Calculated properties

LaRhAsO [P4/nmm], (100) surface, 8.2 Å film by r²SCAN -> surface formation energy 1.02 J m-2
LiPdH [P4/mmm], (110) surface, 21.4 Å film by r2SCAN-L (remark: doubtful: it includes the strain energy of another functional's geometry) -> surface formation energy 0.89 J m-2
Ti$_{8}$Al$_{3}$ intermetallic [C2/m], point defect Zn$_{Al}$ (next to 12 Ti), 1 in every 9 substituted by SevenNet-l3i5 (machine-learned potential) -> ΔE$_{sub}$ 0.48 eV
Pd6Ag2Cu3 [R-3m] by GGA-PBEsol -> second-order elastic constant C$_{33}$ 290.3 GPa, second-order elastic constant C$_{44}$ 51.53 GPa, Poisson's ratio (Voigt–Reuss–Hill average) 0.346